First-principles data

crystal, case, functional, remark, result
α-cristobalite SiO2(101) surface with 4.9 single silanols/nm², "etch step (*NH)SiF2(CH3) + H2O(g) → *NH2 + SiF2(CH3)(OH)(g) (H2O breaking the last Si-N back bond), periodic slab with a lateral area of 1.63 nm²", transition-state theory on r²SCAN+rVV10, this method missed its lab check on barriers, log10 of the reaction rate per free site in s⁻¹ from the gas phase at 1 Torr and 25 °C -6.5; log10 of the reaction rate per free site in s⁻¹ from the gas phase at 1 Torr and 250 °C -2.8; log10 of the reaction rate per free site in s⁻¹ from the gas phase at 1 Torr and 600 °C -0.8; log₁₀[k(25 °C)/s⁻¹] for reaction from the adsorbed complex -5.3; log₁₀[k(250 °C)/s⁻¹] for reaction from the adsorbed complex 2.4; log₁₀[k(600 °C)/s⁻¹] for reaction from the adsorbed complex 6.5
"Ge(111), with one H on each top Ge atom", "etch step (*Ge)3GeH + N2O(g) → (*Ge)2GeH-O-*Ge + N2(g) (N2O inserting O into the Ge-Ge back bond), 1.25 nm² cell", transition-state theory on HSE06-D3(BJ)//r²SCAN+rVV10, r2SCAN+rVV10 missed its lab check on barriers; a lower path may exist, log10 of the reaction rate per free site in s⁻¹ from the gas phase at 1 Torr and 25 °C -35.4; log10 of the reaction rate per free site in s⁻¹ from the gas phase at 1 Torr and 250 °C -18.6; log10 of the reaction rate per free site in s⁻¹ from the gas phase at 1 Torr and 600 °C -9.5; log₁₀[k(25 °C)/s⁻¹] for reaction from the adsorbed complex -28.4; log₁₀[k(250 °C)/s⁻¹] for reaction from the adsorbed complex -10.8
silicon (100) surface in the 2×1 reconstruction with one chlorine atom at each end of every dimer, "etch step (*Si)2(*SiCl)SiCl + ClF(g) → (*Si)2SiClF + *SiCl2 (ClF breaking the Si-Si dimer bond), periodic slab with a lateral area of 1.18 nm²", transition-state theory on HSE06-D3(BJ)//r²SCAN+rVV10, "r2SCAN+rVV10 missed its lab check on barriers; a lower path may exist; for an etchant aimed at that atom, though a free one may go elsewhere", log10 of the reaction rate per free site in s⁻¹ from the gas phase at 1 Torr and 25 °C -6.4; log10 of the reaction rate per free site in s⁻¹ from the gas phase at 1 Torr and 250 °C -2.6; log10 of the reaction rate per free site in s⁻¹ from the gas phase at 1 Torr and 600 °C -0.4; log₁₀[k(25 °C)/s⁻¹] for reaction from the adsorbed complex 1.3; log₁₀[k(250 °C)/s⁻¹] for reaction from the adsorbed complex 5.9